1. SnSi3GeC5 [C222_1, orthorhombic]: r²SCAN average bond length from Ge to its 4 closest atoms 1.987 Å
2. Zr3Ge3N8 [C2, monoclinic]: PBE average bond length from Ge to its 4 closest atoms 1.902 Å
3. Sn2Si3GeN8 [Pm]: r²SCAN average bond length from Ge to its 4 closest atoms 1.882 Å, average bond length from Si to its 4 closest atoms 1.768 Å